Compound & System & Theory & Remark & Result \\
\hline
a free-standing (010) film of 6 cation layers cut from polar orthorhombic (Pca21) HfO2 & polar axis c, in-plane lattice relaxed, with areas as cut, bare & r²SCAN+rVV10 & not checked against measurements & mean cation Bader charge in cation layer 1 (counted from the surface, mean of both faces) 2.57 e; mean cation Bader charge in cation layer 2 (counted from the surface, mean of both faces) 2.65 e; mean cation Bader charge in cation layer 3 (counted from the surface, mean of both faces) 2.66 e \\
unsupported (101) nanosheet comprising 12 cationic layers of orthorhombic Pca21-ZrO$_2$ & P ∥ c, 3 H$_2$O(ads) per face and 1 H⁺ transferred (+ face → − face) per 37 Å² cell & r²SCAN+rVV10 & not checked against measurements & mean cation Bader charge in cation layer 1 (counted from the polarization's positive face) 2.68 e; mean cation Bader charge in cation layer 2 (counted from the polarization's positive face) 2.68 e; mean cation Bader charge in cation layer 3 (counted from the polarization's positive face) 2.68 e; mean cation Bader charge in cation layer 4 (counted from the polarization's positive face) 2.68 e; mean cation Bader charge in cation layer 5 (counted from the polarization's positive face) 2.68 e; mean cation Bader charge in cation layer 6 (counted from the polarization's positive face) 2.68 e \\